1. gaseous Zr(SMe)4, name: tetrakis(methanethiolato)zirconium: ωB97M-V//ωB97X-D3(BJ) S 3p component of the MO emptied upon vertical ionization 90 %, H 1s component of the MO emptied upon vertical ionization 5 %, root-mean-square radius of the orbital emptied on vertical ionisation 2.4 Å
2. dissociative electron ionisation of an isolated GaClBr2 molecule giving neutral GaBr2, Cl⁺ and 2 outgoing electrons: r2SCAN-D4//ωB97X-D3(BJ) (remark: not checked against measurements) thermochemical onset at 0 K 17.03 eV
3. EtI adsorbed on amorphous SiO2 with 4.1 OH per nm², molecular adsorbate, areal density 0.69 nm⁻²: HSE06-D3//r2SCAN+rVV10 (remark: the same calculation in r2SCAN+rVV10 missed its lab check; one small patch, and a learned potential made the glass; the surface is metastable, as it has a lower form) binding energy to the surface (negative if bound) -0.89 eV
4. missing oxygen atom near the interface of o-Hf0.5Zr0.5O2(100) on a-Al2O3, 0.0 Å into the amorphous Al2O3 from interface 1, total charge 0, reaction: among the atoms of the O vacancy + H2, a step that breaks Al-H and Al-H and forms Zr-H and Hf-H: r2SCAN+rVV10 (remark: one path at one site in one model; a more direct path may be much lower; a higher saddle may be missing; more than one step, with one saddle converged; the products have a lower arrangement; not checked against measurements) activation energy for the reverse reaction, E_a,r 0.92 eV
5. single Rh vacancy at the mixed Al/Rh-terminated RhAl(211) surface (CsCl type), without surface reconstruction: RPBE (remark: not checked against measurements; this ideal face wouldn't be stable in equilibrium) effective formation energy at 300 °C relative to the stoichiometric bulk crystal 0.08 eV
6. gas-phase reaction Si(CF3)(NMe2)3 → Si(NMe2)3 + CF3: CCSD(T)//PBE0-D3(BJ) bond-breaking enthalpy at 298 K 392.0 kJ mol⁻¹
7. Pca2₁ HfO2 with 3.12% Sr on cation sites, compensated by vacancies on 1.56% of O sites, film orientation (001), +2% biaxial strain, Hf31SrO63 simulation cell, one quasi-random structure: DFT-LDA (remark: not checked against measurements) a-axis length 5.297 Å, lattice constant b 5.082 Å, cell parameter c 4.956 Å
8. hydrogen interstitial defect in amorphous In-Ga-Zn oxide of metal composition In:Ga:Zn = 1:4:1, realization no. 6 of the 174-atom cell: HISS + transition-state theory with r2SCAN prefactors (remark: a learned potential made the glass; the activation energy is too high, to judge by measurements) log10 D (cm²/s) at 100 °C, E_F at the CBM, with trapping in charge state -1 -28.9, log10 D (cm²/s) at 200 °C, E_F at the CBM, with trapping in charge state -1 -23.0, log10 D (cm²/s) at 300 °C, E_F at the CBM, with trapping in charge state -1 -19.1, log10 D (cm²/s) at 400 °C, E_F at the CBM, with trapping in charge state -1 -16.3